Calculated properties

Task: estimate the r2SCAN meta-GGA result for Sn2SiC [Cm, monoclinic] (remark: doubtful: the result may have an error that comes from the set-up or the analysis).
Answer: first-shell ⟨d⟩ at the Sn site 2.455 Å